Computed values

1. amorphous SiO2 with 4.1 OH per nm², reaction O-H* + Hf(OiPr)4 → O-Hf(OiPr)3* + iPrOH (Hf(OiPr)4 = tetraisopropoxohafnium) at a full inhibitor layer of acetic acid (bound by AcOH + OH* → C2H3O2* + H2O; 3.4 per nm²), less one molecule per cell,, 1.45 nm² cell: ωB97M-V//r2SCAN+rVV10 (remark: not checked against measurements; an unconfirmed saddle; one patch of a glass that a learned potential made; the slab has a lower form) transition-state energy relative to the separated reactants -1.07 eV, transition-state energy relative to the adsorbed state 0.83 eV, transition-state destabilization by the inhibitor (positive if raised), inhibited minus uninhibited surface at their respective best sites 0.19 eV
2. otherwise clean Ge(001)-2×1, reaction SiH2* → Si* + H2(g) (elimination from an adsorbed fragment; the group's H leaves with one of its own H atoms) bridging neighbouring atoms of two dimers in one row (Ge and Ge), 2.56 nm² cell: transition-state theory on HSE06-D3(BJ)//r2SCAN+rVV10 (remark: not checked against measurements) log10[k(300 °C)/s⁻¹] -2.8, log10[k(400 °C)/s⁻¹] -0.4, log10[k(500 °C)/s⁻¹] 1.4
3. amorphous InGaO_x (In/Ga = 1/1), O atom (bonded to 1 In and 2 Ga; 3.70 Å from the defect) at interstitial H (charge +1; as a hydroxyl; nearest metals In at 2.7 Å, In at 2.7 Å, In at 2.9 Å, Ga at 2.9 Å and In at 3.0 Å): LAK on r2SCAN geometries (remark: such values missed their lab check; a learned potential made the glass) ¹⁷O QCC (C_Q) 5.98 MHz
4. monoclinic hafnium dioxide, Ru$_\text{i}$, net spin 2 μB at charge +4 and 1 μB at charge +3: hybrid DFT (HSE06) (remark: an unsure charge correction; the host also self-traps holes; such barriers missed their lab check, and real ones can be far lower) classical hole-capture energy barrier from the crossing of the configuration-coordinate curves, initial charge +3 0.00 eV, hole capture barrier from Marcus theory (initial charge state +3) 0.00 eV
5. wurtzite AlN with Mg on 12.5% of the cation sites and Ti on 12.5% of the cation sites, stress-free, one quasi-random Al36Mg6Ti6N48 cell: r2SCAN+rVV10 ρ 3.314 g/cm3, effective polar phonon frequency perpendicular to the c axis 636 cm⁻¹, effective polar phonon frequency along c 554 cm⁻¹
6. bare GaN (11-20) surface, reaction AlCH3(g) → AlCH3* (adsorption of a growth species), 1.14 nm² cell: r2SCAN+rVV10 change in the cell's outward dipole (with the molecule adsorbed, from the slab before adsorption) 0.35 e Å
7. the gas-phase dissociation Hf(NH2)2(NMe2) → Hf(NH2)(NMe2) + NH2: PBE0-D3(BJ)//ωB97X-D3(BJ) (remark: not checked against measurements) bond dissociation energy D_0 4.36 eV
8. beta-trisilicon tetranitride, Ge$_\text{N}$, charge -2, spin 1/2, on the N site with 3 Si at a mean 1.74 Å, about Cs symmetry, nucleus: N with 3 Si at 1.67 to 1.83 Å, 1.83 Å from the atom with the most spin, mean of 2 alike: hybrid DFT (HSE06) (remark: this charge is never the stable one) ¹⁴N Fermi contact hyperfine constant 65.7 MHz, dipolar hyperfine coupling T of ¹⁴N (A∥ = A$_{iso}$ + 2T) 3.74 MHz, e²Qq/h (¹⁴N) -1.79 MHz, η$_{EFG}$ 0.40, atomic spin population (Voronoi partitioning) 0.101 electrons, s-projected spin magnetization within the atom's PAW sphere 0.021 electrons